{"formula": "RbHgF2Br", "sg": "No. 11", "xc": "SCAN+rVV10", "effective mass of electrons [m_0]": 0.63}
{"formula": "γ-H4NI", "case": "2D sheet, number of layers: 1", "xc": "DFT-LDA", "effective mass of electrons [m_0]": 0.52}
{"formula": "Pb2Cd2S3Te", "sg": "No. 8", "xc": "GGA-PBEsol", "effective mass of electrons [m_0]": 0.26}
{"formula": "CdTiTeO6", "sg": "P312", "xc": "GGA-PBEsol", "effective mass of electrons [m_0]": 0.43}
{"formula": "Sr6Te2SeI6", "sg": "No. 12", "xc": "rMS-RPBEl", "remark": "doubtful", "effective mass of electrons [m_0]": 0.72}
{"formula": "ZrW2O8", "sg": "No. 164", "xc": "rev-vdW-DF2", "effective mass of electrons [m_0]": 0.81}
{"formula": "KBiSeTe", "sg": "No. 160", "xc": "HSE", "effective mass of electrons [m_0]": 0.18}
{"formula": "MgSn5Te6", "sg": "C2/m", "xc": "HSE", "effective mass of electrons [m_0]": 0.21}
{"formula": "RbKNaCuF6", "sg": "F-43m", "xc": "PBEsol+U", "effective mass of electrons [m_0]": 2.09}
{"formula": "CrPS3Te", "sg": "No. 12", "case": "2D sheet, number of layers: 1", "xc": "HISS", "effective mass of electrons [m_0]": 0.36}
{"formula": "CsRb3Pd2H4", "sg": "Amm2", "xc": "N12", "effective mass of electrons [m_0]": 0.35}
{"formula": "PtTeCl2", "sg": "No. 2", "xc": "r²SCAN", "effective mass of electrons [m_0]": 0.58}
{"formula": "FrTlCl3", "sg": "No. 225", "xc": "r²SCAN", "effective mass of electrons [m_0]": 0.33}
{"formula": "CdSbO2Cl", "sg": "P21/m", "xc": "DFT-LDA", "effective mass of electrons [m_0]": 0.74}
{"formula": "K3Na3Cd3Sn2PbS12", "sg": "C2", "xc": "TASK", "remark": "doubtful", "effective mass of electrons [m_0]": 2.39}
{"formula": "InGa2As2Sb", "sg": "No. 44", "xc": "HSE", "effective mass of electrons [m_0]": 0.03}